{"formula": "Ge(100)-(2×1), with one H on each dimer atom", "case": "etch step (*Ge)2GeBr2 → the surface without it + GeBr2(g) (GeBr2 leaving; once the site has reacted with 1 HBr), 1.28 nm² cell", "xc": "r2SCAN+rVV10", "remark": "this method missed its lab check on barriers; a lower path may exist; no saddle was found", "reaction barrier [eV]": 2.54}
{"formula": "Si(100)(2×1)-Cl, one Cl atop each dimer atom", "case": "etch step (*O)(*Si)(*SiCl)SiCl + Cl(g) → (*O)(*SiCl)SiCl2 + *Si• (Cl• breaking the Si-Si back bond; O inserted in one of its back bonds), surface unit cell of 1.18 nm²", "xc": "r2SCAN+rVV10", "remark": "this method missed its lab check on barriers; no saddle was found; semilocal DFT tends to lower or remove radicals' barriers; the barrier from the intact adsorbed state is unknown", "ΔE‡ relative to the initial state [eV]": 0.00}
{"formula": "α-cristobalite SiO2(101) with 4.9 single silanols per nm²", "case": "reaction O-Si(SiCl3)Cl2* + N2H4 → O-Si(SiCl3)Cl(NHNH2)* + HCl (co-reactant's ligand exchange; following O-H* + Si2Cl6 → O-Si(SiCl3)Cl2* + HCl; the grafted Si is bonded to one O of the surface; SiCl3 = trichlorosilyl), 1.63 nm² cell", "xc": "HSE06-D3(BJ)//r2SCAN+rVV10 with a CCSD(T) cluster correction", "remark": "r2SCAN+rVV10 missed its lab check on barriers; the saddle covers only part of the step", "activation energy from the adsorbed state [eV]": 0.72, "transition-state energy relative to the separated reactants [eV]": -0.25, "largest energy rise from any state to any later state along the reaction coordinate, including product desorption [eV]": 0.98}